When an O atom (of a hydroxyl; neighbours Ga at 1.96 Å (which has 5 O), Zn at 2.06 Å (3 O); H at 0.969 Å; 0.97 Å from the defect) at interstitial H (charge -1; as a hydroxyl; nearest metals Zn at 2.5 Å, Ga at 2.5 Å, Ga at 2.6 Å, Zn at 2.9 Å and Ga at 3.1 Å) in amorphous In-Ga-Zn-O (In:Ga:Zn = 1:2:1) is calculated with HSE06 on r²SCAN geometries (remark: such values missed their lab check; a learned potential made the glass; it may ionize in a larger cell; metals trap two of the electrons, and in HSE06 such forms are almost never as stable as charge +1; includes a lasting rearrangement of the glass; the sign means little, as η is near 1), the ¹⁷O NMR quadrupolar coupling parameter C_Q is -6.17 MHz and the quadrupolar asymmetry parameter ηQ is 0.93.
When an O atom (bonded to 3 Ga; 3.45 Å from the defect) at an O vacancy (charge 0; the missing O was bonded to 1 Ga and 2 Zn; nearest metals Zn at 1.3 Å, Ga at 1.6 Å, Zn at 2.2 Å, Zn at 3.4 Å and Ga at 3.4 Å) in non-crystalline Ga-Zn oxide of metal composition Ga:Zn = 1:2 is calculated with LAK on r²SCAN geometries (remark: such values missed their lab check; a learned potential made the glass), the ¹⁷O NMR quadrupolar coupling parameter C_Q is 3.54 MHz.
We ran r2SCAN on an O atom (bonded to 1 Ga and 3 Zn; 2.64 Å from the defect) at interstitial H (charge -1; as a hydroxyl; nearest metals Zn at 2.4 Å, Zn at 2.4 Å, Zn at 2.4 Å, Ga at 2.6 Å and In at 2.7 Å) in amorphous In-Ga-Zn-O (In:Ga:Zn = 1:3:2) (remark: such values missed their lab check; a learned potential made the glass; metals trap two of the electrons, and in HSE06 such forms are almost never as stable as charge +1; includes a lasting rearrangement of the glass) and found that its ¹⁷O NMR quadrupolar coupling parameter C_Q is -1.17 MHz and its quadrupolar asymmetry parameter ηQ is 0.15.
When an O atom (bonded to 2 In, 1 Ga and 1 Zn; 3.88 Å from the defect) at an O vacancy holding two H (charge +2; as one H on metal and a hydroxyl; the missing O was bonded to 2 In, 1 Ga and 1 Zn; nearest metals Zn at 1.8 Å, Ga at 1.9 Å, In at 2.8 Å, In at 2.8 Å and In at 3.2 Å) in amorphous In-Ga-Zn-O (In:Ga:Zn = 3:2:1) is calculated with LAK on r²SCAN geometries (remark: such values missed their lab check; a learned potential made the glass), the ¹⁷O NMR quadrupolar coupling parameter C_Q is 2.42 MHz.